Simulation summary

compound  symmetry  theory  result
Ti₅Sn₃N (titanium tin nitride)  P6₃/mcm  r²SCAN  electronic DOS at the Fermi energy 0.70 per eV per atom
Y3Mg4Cu2  C2/m  r²SCAN  electronic DOS at the Fermi energy 0.61 per eV per atom
intermetallic Pt₁₁Ga₅  P2/m  r²SCAN  mean Bader basin volume V_Bader of Pt 17.0 Å³; mean Bader basin volume V_Bader of Ga 10.3 Å³
TiNb₄B₆ (titanium niobium boride)  Cmmm  r²SCAN  R(450 nm) 46 %; R(550 nm) 48 %; R(633 nm) 52 %; R(650 nm) 53 %
Fe3Ni2  Immm  r²SCAN  volume per atom 11.4 Å3/atom
YbRu₂O₆ (ytterbium ruthenium oxide)  P-31m  r2SCAN shifted to the HSE06 gap  calculated offset of the absorption onset above the band gap 0.00 eV; absorption threshold for vertical transitions at α = 10 μm⁻¹ 1.03 eV; direct absorption coefficient at 589 nm 28 per μm; ideal solar cell efficiency for a 0.5 μm thick absorber with direct absorption only 31.6 %
Hf₂Mo₃B₄ (hafnium molybdenum boride)  Pnma  r²SCAN  (ρλ)_max (worst transport axis) 46.2 ×10⁻¹⁶ Ω m²
LaCuSi₃ (lanthanum copper silicide)  Cmmm  r²SCAN  real dielectric function ε1(633 nm) -2.4; imaginary permittivity ε″ at 633 nm 18